Calculated properties

formula & symmetry & method & result \\
\hline
Cs2NiFeO4 & I-4 & r2SCAN+rVV10 & energy of formation -1.57 eV per atom \\
Sc$_3$OsAl$_3$Si$_2$ & P$\bar{6}$2m & r²SCAN & net moment 0.00 μB per atom \\
Fr$_2$AgTaS$_4$ & Fddd & HSE06 & theoretical least direct gap 3.61 eV \\
Ni$_7$Cu$_3$Te$_2$ & P$\bar{4}$m2 & PBE & largest atomic moment 0.23 μB; magnetisation 0.00 T; size of the spin polarisation at Fermi level 0.0 %; lead of parallel spins over the best other order 0.0 meV per magnetic atom \\
Lu2InH & I-4m2 & PBE & volume 20.3 Å³ per atom \\
K$_2$VF$_6$ & C2/m & r2SCAN+U & density 3.17 g/cm³; energy above competing phases -83 meV/atom \\
Cs2AgCrCl6 & Fm-3m & r2SCAN+U+rVV10 & energy of formation -1.69 eV per atom \\
Cs$_2$KAsF$_6$ & Fm$\bar{3}$m & HSE06 & volume 20.2 Å³ per atom \\
ordered Ga$_{0.75}$Al$_{0.25}$ & Cm & r²SCAN & volume 19.3 Å³ per atom \\
Tl2BaTe2 & R-3m & r2SCAN+rVV10 & volume 44.5 Å³ per atom \\
Cu$_3$BrCl$_2$ & Imm2 & r2SCAN+rVV10 & energy of formation -0.48 eV per atom \\
Li3MnSb2 & I-42d & r²SCAN & density 3.93 g/cm³; energy above competing phases 57 meV/atom; cohesive energy 2.70 eV/atom; states at Fermi level 0.24 per eV per atom \\
TiCoB & P-62m & r²SCAN & net moment 0.00 μB per atom \\
RbTlCl$_3$ & Fm$\bar{3}$m & HSE06 & theoretical least direct gap 2.09 eV \\
Li$_2$LaBiI$_6$ & P2$_1$/m & r²SCAN & net moment 0.00 μB per atom \\
BeMnSiO$_4$ & I$\bar{4}$ & PBE & density 3.38 g/cm³; cohesive energy 5.87 eV/atom \\